Simulation summary

* reaction RhO(EtCp)* → Rh(EtCp)* + O* on Rh(111): rev-vdW-DF2 (remark: this method puts whole depositions too far uphill) ΔE of reaction with adsorbates at infinite separation -0.26 eV
* hydrogenated amorphous silicon nitride (SiN:H) with 20% H (modelled as Si44N62H26), reaction Si-N + NH3 → Si-NH2 + H-N of one molecule with one Si-N bond, at one 1.72 Å bond picked as typical, with the attacked Si bonded to 4 N, and the leaving N to 3 Si at angles of 123° and 147° to the bond: rev-vdW-DF2 on r²SCAN+rVV10 geometries (remark: the same calculation in r2SCAN+rVV10 missed its lab check on reaction energies; the glass is a bond-switching model; other bonds change too; the attacked bond doesn't fully break) overall reaction energy from the free gas molecule and guest-free glass to the product (negative if downhill) 2.94 eV
* the reaction CH3CH(CH3)N* + O* → CH3C(CH3)N* + OH* on Ni(111): optB88-vdW//rev-vdW-DF2 (remark: not checked against measurements) ΔE of reaction with adsorbates at infinite separation 0.17 eV
* the reaction cyclo[CCH(O)CHCHCH]* + O* → cyclo[CCCH(O)CHCH]* + OH* on Ru(10-15): r²SCAN+rVV10//rev-vdW-DF2 (remark: not checked against measurements) ΔE of reaction with adsorbates at infinite separation 0.23 eV
* reaction SiBr* + H* → HBr* + Si* on Si/Ti-terminated C54-TiSi2(131) (axes a < b < c): r²SCAN+rVV10//rev-vdW-DF2 (remark: not checked against measurements) ΔE of reaction with adsorbates at infinite separation 0.63 eV
* surface-fluorinated bixbyite In₂O₃(111) (F coverage: 10.1 atoms/nm²), etch step *InF4 + *O + HF(g) + HF(g) → *InF4-F + *O-H + HF(g) (HF splitting its H-F bond over InF4 and O, with a second HF as the proton's relay), 1.78 nm² cell: HSE06-D3(BJ)//r²SCAN+rVV10 (remark: not checked against measurements; the surface has many forms, and lower ones may exist) ΔEr from isolated reactants to desorbed products -0.70 eV, E(adsorbed products) − E(separated reactants) -1.50 eV, desorption energy of the volatile product 0.81 eV
* reaction of adsorbed cyclo[CCHCH(O)CH₂CH₂CH] with adsorbed O to adsorbed cyclo[CCCH₂CH₂CH(O)CH] and OH on W(110): RPBE//rev-vdW-DF2 (remark: not checked against measurements) ΔE of reaction with adsorbates at infinite separation 0.38 eV
* clean Cu(111), etch step CCl4(g) → CCl3 (on 3 Cu) + Cl (on 3 Cu), where the CCl3 is held only through its Cl, with no bond from its C to the surface (CCl4 breaking its C-Cl bond), 0.88 nm² cell: RPBE//r²SCAN+rVV10 (remark: not checked against measurements; a far lower form of the product probably exists) reaction energy with the separated reactants as the zero of energy 0.23 eV
* clean GaN(10-10), with one Al atom in the nearest like top site that isn't bonded to the site, reaction NH3(g) → NH2* + H* (dissociative adsorption; NH2 goes to the Ga atom and H to the N atom) at two bonded surface atoms (bare Ga and bare N), 1.32 nm² cell: rev-vdW-DF2//r²SCAN+rVV10 (remark: not checked against measurements) reaction energy with the separated reactants as the zero of energy, to the product -1.94 eV
* dimerized Si(100)-(2×1) with one terminal Si-Cl bond per dimer atom, etch step (*Si)2(*SiCl)Si• + ClF3(g) → (*Si)2(*SiCl)SiF + ClF2(g) (the dangling bond taking F from ClF3), 1.18 nm² cell: RPBE//r²SCAN+rVV10 (remark: not checked against measurements; a structure isn't fully relaxed; other bonds change too) relative energy of the separated products (separated reactants = 0) -3.51 eV, desorption energy E_des of the volatile product 1.64 eV
* surface reaction CH₂C(CH)CH₂(ads) + O(ads) → CH₂C(C)CH₂(ads) + OH(ads) on Mo(111): RPBE//rev-vdW-DF2 (remark: not checked against measurements) ΔE of reaction with adsorbates at infinite separation 0.00 eV
* SiH₃CH₃* ⟶ SiH₂CH₃* + H* at the Si-terminated (011) facet of RhSi (MnP structure type, lattice constants b < a < c): optB88-vdW//rev-vdW-DF2 (remark: not checked against measurements) ΔE of reaction with adsorbates at infinite separation -1.02 eV
* CO* → C* + O* on Ir(111): r²SCAN+rVV10//rev-vdW-DF2 (remark: not checked against measurements) ΔE of reaction with adsorbates at infinite separation 1.18 eV
* amorphous Si₃₆O₇₅H₆ cell representing SiO₂ with one OH per six silicon atoms, reaction Si-OH + HCl → Si-Cl + H2O of one molecule with one Si-OH bond, at one 1.62 Å bond picked for a low transition state, with the attacked Si bonded to 4 O, and the leaving O to 1 H and 1 Si at an angle of 118° to the bond: r²SCAN on r²SCAN+rVV10 geometries (remark: the same calculation in r2SCAN+rVV10 missed its lab check on reaction energies; the glass is a bond-switching model) E(reacted glass) + E(gas-phase by-product) − E(pristine glass) − E(gas-phase reactant) 0.22 eV
* reaction Sc(CH3NC(CH3)NCH2)(Me-amd)2* → Sc(Me-amd)2* + CH3NC(CH3)NCH2* on Al/Sc-terminated Al3Sc(111), Me-amd: N,N'-dimethylacetamidinate: r²SCAN+rVV10//rev-vdW-DF2 (remark: this method puts whole depositions too far uphill) ΔE of reaction with adsorbates at infinite separation -0.32 eV
* surface reaction Ta(NH)F₂* → TaF₂* + NH* on the N termination of ε-phase TaN(101̄1): RPBE//rev-vdW-DF2 (remark: this method puts whole depositions too far uphill) ΔE of reaction with adsorbates at infinite separation 0.20 eV
* elementary step CH₃CH(O)CH₂NC* → CH₂CH(O)CH₂NC* + H* on the Ni-terminated (100) surface of δ-Ni₂Si (axes b < a < c): rev-vdW-DF2 (remark: not checked against measurements) ΔE of reaction with adsorbates at infinite separation 0.62 eV
* reaction Ni(CH2CHCH2)(Cp)* → Ni(CH2CHCH2)* + (Cp)* on Al/Ni-terminated NiAl(110): rev-vdW-DF2 (remark: this method puts whole depositions too far uphill) ΔE of reaction with adsorbates at infinite separation -0.82 eV
* amorphous Sc2O3, reaction Sc-O + H2O → Sc-OH + H-O of one molecule with one Sc-O bond, at one 2.04 Å bond picked as typical, with the attacked Sc bonded to 5 O, and the leaving O to 4 Sc at angles of 88°, 89° and 134° to the bond: r²SCAN+rVV10 (remark: this method missed its lab check on reaction energies; a learned potential made the glass; other bonds change too; the search is unsure in glasses with a metal; the molecule falls apart with no barrier; the attacked bond doesn't fully break) overall reaction energy from the free gas molecule and guest-free glass to the product (negative if downhill) 0.60 eV
* methylated amorphous SiO2 (a model of SiOCH), with 2.8 Si-CH3 and 1.4 OH per nm², reaction O-H* + PH3 → O-PH2* + H2, 1.45 nm² cell: optB88-vdW//r²SCAN+rVV10 (remark: not checked against measurements; one patch of a glass that a learned potential made; the slab may have a lower form) E(adsorbed products) − E(separated reactants) -0.04 eV, overall energy change of reaction from isolated reactants to isolated products 0.02 eV, E_des of the gaseous product 0.06 eV
* amorphous Si2N2O with 1.7 NH2, 3.4 OH and 3.4 NH per nm², reaction O-H* + SiMe3(NMe2) → O-SiMe3* + HNMe2 (SiMe3(NMe2) = (dimethylamino)trimethylsilane), 1.18 nm² cell: HSE06-D3(BJ)//r²SCAN+rVV10 (remark: not checked against measurements; its edge-sharing tetrahedra may be unusually reactive; one patch of a glass that a learned potential made; the slab has a lower form) E(adsorbed products) − E(separated reactants) -1.43 eV, overall energy change of reaction from isolated reactants to isolated products -1.04 eV, E_des of the gaseous product 0.40 eV
* clean (100)-oriented TiN surface, reaction [C4H9S]* + MoOF4 → F* + [C4H9S]MoOF3* at a full inhibitor layer of butanethiol (bound by BuSH → C4H9S* + ½ H2; 5.6 per nm²), 1.78 nm² cell: optB88-vdW//r²SCAN+rVV10 (remark: not checked against measurements; other bonds change too; the reference layer relaxed to a lower form) overall energy change of reaction from isolated reactants to isolated products 0.84 eV
* amorphous TiO2 with 4.1 OH per nm², reaction [C6H6N]* + Ti(NMe2)4 → NMe2* + [C6H6N]Ti(NMe2)3 (Ti(NMe2)4 = tetrakis(dimethylamido)titanium) at a full inhibitor layer of aniline (bound by aniline + OH* → C6H6N* + H2O; 2.7 per nm²), less one molecule per cell,, 1.46 nm² cell: r²SCAN+rVV10 (remark: not checked against measurements; one patch of a glass that a learned potential made) E(adsorbed products) − E(separated reactants) -1.08 eV, overall energy change of reaction from isolated reactants to isolated products -0.01 eV
* hydroxylated monoclinic HfO2(-111), with 2.3 terminal OH and 2.3 bridging OH per nm², reaction O-H* + (O)2Hf(NMe2)2* → (O)3Hf(NMe2)* + HNMe2 (later ligand exchange; following O-H* + Hf(NMe2)4 → O-Hf(NMe2)3* + HNMe2 and then O-H* + O-Hf(NMe2)3* → (O)2Hf(NMe2)2* + HNMe2; the grafted Hf is bonded to four O of the surface), 1.31 nm² cell: RPBE//r²SCAN+rVV10 (remark: not checked against measurements; the initial surface has a lower form) reaction energy to separated products at the most favorable site found -0.41 eV